Calculated properties

- Si-Si bond oxidation in an aqueous medium with HO₂⁻ as the oxidant (silicon represented by a SiH₂(SiH₃)-SiH₃ cluster), 2 further explicit waters, etchant at 1 mol/L, multistep oxidation: PBE0-D3(BJ)/SMD//B3LYP-D4 (remark: this method missed its lab check) Gibbs energy change ΔG for forming the prereaction complex from the separated reactants at 25 °C 34.2 kJ mol⁻¹, intermediate Gibbs free energy w.r.t. reactants at infinite separation (unbroken bond, 25 °C) 27.0 kJ mol⁻¹, relative Gibbs energy of TS2 at 25 °C (forming Si-O, breaking Si-Si and O-O, transferring H, separated reactants = 0) 51.3 kJ mol⁻¹, relative Gibbs energy of the post-reaction complex (25 °C, separated reactants as zero) -469.9 kJ mol⁻¹
- aqueous Sc(OH)F(H₂O)-NHSc(OH)₂(H₂O) + HF reaction (Sc–N cleavage, ScN cluster model), 3 further explicit waters, etchant at 1 mol/L, a path on which the metal first binds the new group: ωB97M-V/SMD//B3LYP-D4 (remark: this method missed its lab check; includes the metal's uptake of water; the metal may hold too few waters; forms with a further bridge, which can be much lower, were left out) Gibbs energy change ΔG for forming the prereaction complex from the separated reactants at 25 °C -102.4 kJ mol⁻¹, ΔG of TS1 for Sc-F bond formation at 25 °C with respect to the separate reactants -80.3 kJ mol⁻¹, Gibbs energy with respect to the infinitely separated reactants of the intermediate with the bond intact and a new group other than water coordinated to the metal at 25 °C -128.6 kJ mol⁻¹, ΔG(separated reactants → TS2) for Sc–N bond cleavage with transfer of hydrogen at 25 °C -86.7 kJ mol⁻¹, relative Gibbs energy of the post-reaction complex (25 °C, separated reactants as zero) -190.8 kJ mol⁻¹
- HF-induced splitting of the Si–N bond in a water-solvated silicon nitride cluster (Si(NH₂)₃-NH₂), 4 further explicit waters, etchant at 1 mol/L, associative path: r2SCAN-D4/SMD//B3LYP-D4 (remark: this method missed its lab check) Gibbs energy change ΔG for forming the prereaction complex from the separated reactants at 25 °C -11.3 kJ mol⁻¹, ΔG of TS1 for Si-F bond formation at 25 °C with respect to the separate reactants 7.0 kJ mol⁻¹, G(adduct intermediate) − G(separated reactants) at 25 °C -54.3 kJ mol⁻¹, ΔG‡(TS2) with respect to the separated reactants for Si–N bond scission at 25 °C -31.0 kJ mol⁻¹, relative Gibbs energy of the post-reaction complex (25 °C, separated reactants as zero) -105.4 kJ mol⁻¹
- aqueous cleavage of the Si-H bond of Si-H at a corner of a ten-atom cage cut from silicon and capped with H, as on a (111) face (a cluster model of silicon) by NH2O⁻, 3 further explicit waters, etchant at 1 mol/L, associative path: r2SCAN-D4/SMD//B3LYP-D4 (remark: this method missed its lab check) Gibbs energy change ΔG for forming the prereaction complex from the separated reactants at 25 °C 23.0 kJ mol⁻¹, ΔG of TS1 for Si-O bond formation at 25 °C with respect to the separate reactants 33.9 kJ mol⁻¹, Gibbs free energy of the first intermediate (adduct) relative to the separated reactants at 25 °C 8.0 kJ mol⁻¹, ΔG‡(TS2) with respect to the separated reactants for Si–H bond scission at 25 °C 98.4 kJ mol⁻¹, relative Gibbs energy ΔG of INT2 (bond cleaved, incoming group bound to the central atom, 25 °C, separated reactants as zero) 74.5 kJ mol⁻¹, G(TS3, H transfer) − G(isolated reactants) at 25 °C 75.2 kJ mol⁻¹